First-principles data

r2SCAN+rVV10 predicts that an F atom (bonded to Ir of the surface; one of 3 alike) of reacted ClF3 (split into Cl (on Ir) and 3 × F (on Ir)) on clean (111) surface of iridium (surface coverage 0.98 nm⁻²) (remark: other products may be lower) has a bond length F-Ir (to the surface) of 1.94 Å and a height above the adsorbate-free surface's top heavy atom of 2.0 Å.